Computed values

According to r²SCAN+rVV10, a C atom (bonded to H and 2 C; one of 5 alike) of intact adsorbed phenol on bare NiAl(110) (coverage 1.08 per nm²) has a C–H bond length of 1.08 Å, a bond length d(C-C) of 1.39 Å and a height relative to the topmost heavy atom of the surface before adsorption of 3.7 Å. At the HSE level, Si-site Nb in beta-N4Si3 (charge -1, spin 1, about Cs symmetry, nucleus: Si with 4 N at 1.69 to 1.75 Å, 3.34 Å from the atom with the most spin, mean of 2 alike) (remark: the isotropic part lacks core polarization) shows a ²⁹Si principal hyperfine coupling constant (smallest in magnitude) of -17.9 MHz, a ²⁹Si hyperfine parameter A2 (principal values ordered by magnitude) of -18.2 MHz and a largest-magnitude principal value of the ²⁹Si hyperfine tensor of -20.5 MHz. According to ωB97M-V//ωB97X-D3(BJ), the gas-phase reaction of MoO2Br2 with CH3C(O)OH giving MoO2(CH3C(O)O)Br and HBr has an Eckart tunneling correction factor for the highest transition state at 100 °C of 1, an Eckart tunneling correction factor for the highest transition state at 200 °C of 1, an Eckart tunneling correction factor for the highest transition state at 300 °C of 1 and an Eckart tunneling correction factor for the highest transition state at 400 °C of 1. According to HSE, C-site B complexed with Si-site As in 4H-CSi (4H polytype, charge +1, spin 1/2, on the quasi-cubic site of C and the quasi-cubic site of Si, about C1 symmetry, nucleus: Si with 4 C at 1.88 to 1.91 Å, 4.77 Å from the atom with the most spin) (remark: probably depends on the cell's size) has a Voronoi atomic spin population ρ of 0.013 electrons, a s-projected spin magnetization within the atom's PAW sphere of -0.001 electrons, a net p-electron spin within the atom's projector augmented-wave sphere of 0.008 electrons and an integrated d spin density inside the atomic PAW sphere of 0.006 electrons. At the r²SCAN+rVV10 level, the reaction Si-O + H2S → Si-SH + H-O of one molecule with one Si-O bond in amorphous SiO2 (OH/Si = 1/6, modeled as Si36O75H6) (at one 1.61 Å bond picked for a low transition state, with the attacked Si bonded to 4 O, and the leaving O to 2 Si at an angle of 140° to the bond) (remark: this method missed its lab check on reaction energies; the glass is a bond-switching model) shows a change in Gibbs free energy on reaction at 1 bar per gaseous species and 25 °C of 1.23 eV, a change in Gibbs free energy on reaction at 1 bar per gaseous species and 400 °C of 1.82 eV and a change in Gibbs free energy on reaction at 1 bar per gaseous species and 900 °C of 2.56 eV. At the r²SCAN level, an O atom (neighbours Ga at 1.82 Å (which has 3 O), Zn at 1.92 Å (4 O), Zn at 1.96 Å (4 O); 3.21 Å from the defect) at an O vacancy holding one H (charge 0; as H on metal; the missing O was bonded to 1 Ga and 2 Zn; nearest metals Zn at 1.6 Å, Ga at 1.9 Å, Zn at 1.9 Å, Zn at 3.1 Å and Zn at 3.5 Å) in gallium zinc oxide (amorphous, 1 Ga per 5 Zn) (remark: not checked against measurements; a learned potential made the glass; it may ionize in a larger cell; this form is never the stable one in HSE06) shows an isotropic component of the ¹⁷O hyperfine tensor of -48.5 MHz, a smallest-magnitude ¹⁷O A-tensor principal component of -35.3 MHz, a principal value of A(¹⁷O) with the second-largest magnitude of -35.6 MHz and a largest-magnitude principal value of the ¹⁷O hyperfine tensor of -74.7 MHz. According to r²SCAN+rVV10, a single Co adatom on bare hexagonal La2O3(0001) (unreacted with the surface) (remark: this method missed its lab check) has an Eb = E_slab + E_atom − E_slab+atom of 1.77 eV. According to r²SCAN+rVV10, the reaction O-AlMe(OiPr)* + N2O → O-Al(OMe)(OiPr)* + N2 (oxidant's insertion; following O-H* + AlMe2(OiPr) → O-AlMe(OiPr)* + CH4; the grafted Al is bonded to one O and one OH of the surface) on OH-terminated α-cristobalite SiO2(101) with 4.9 OH nm⁻² as single silanols (1.63 nm² cell) has a saddle-point distance R(Al···O) of the bond formed in the reaction of 1.87 Å, a saddle-point distance R(C···O) of the bond formed in the reaction of 2.20 Å, a saddle-point distance R(Al···C) of the bond broken in the reaction of 2.08 Å, a saddle-point distance R(O···N) of the bond broken in the reaction of 1.53 Å and a lower limit of the transition-state imaginary vibrational frequency of 734 1/cm. At the r²SCAN ΔSCF on HSE06 geometries level, an O atom (bonded to 1 Al at 1.82 Å, 1 Ga at 1.89 Å and 1 In at 2.08 Å; bonded to the added Al; 3.3 Å into the amorphous InGaZn4O7 from the interface) at Al on Zn's site with added H (charge +2; 3.6 Å into the amorphous InGaZn4O7 from the interface) in a stack of amorphous HfO2 on an amorphous InGaZn4O7 substrate (remark: atoms' shifts narrowly missed their lab check; one small model of the interface) shows an O 1s binding energy shift relative to the average inside the defect-free amorphous InGaZn4O7 of 1.25 eV. According to transition-state theory on r²SCAN+rVV10, the reaction O-H* + O-Zn(OH)* → (O)2Zn* + H2O (condensation; following O-H* + ZnMe2 → O-ZnMe* + CH4 and then O-ZnMe* + H2O → O-Zn(OH)* + CH4; the grafted Zn is bonded to one O and two OH of the surface) on hydroxylated α-Al2O3(0001), with 15.3 bridging OH per nm² (1.37 nm² cell) (remark: not checked against measurements; the products lie above the transition state) has a common logarithm of the barrier-crossing rate coefficient in s⁻¹ at 100 °C of -1.3, a common logarithm of the barrier-crossing rate coefficient in s⁻¹ at 200 °C of 1.4, a common logarithm of the barrier-crossing rate coefficient in s⁻¹ at 300 °C of 3.2 and a common logarithm of the barrier-crossing rate coefficient in s⁻¹ at 400 °C of 4.4. At the HSE06 ΔSCF on r²SCAN+rVV10 geometries level, a Cl atom (in Cl3Hf; bonded to Hf; one of 2 alike) of reacted HfCl4 (split into Cl3Hf (on F and Ga) and Cl (on Ga)) on fluorinated β-Ga2O3(010) with 2.9 terminal F/nm² and 8.7 bridging F/nm² (coverage 0.73 per nm²) (remark: not checked against measurements; the surface is metastable, as it has a lower form; other products may be lower) shows a ΔBE(Cl 2p3/2) vs. Cl bonded to Hf in HfCl4(g) of -1.01 eV. According to r²SCAN + transition-state theory, interstitial H in amorphous Ga-Zn oxide (Ga:Zn = 1:1) (162-atom sample no. 8) (remark: a learned potential made the glass; not checked against measurements) has a proton-to-deuteron diffusion coefficient ratio at 100 °C of 2.2.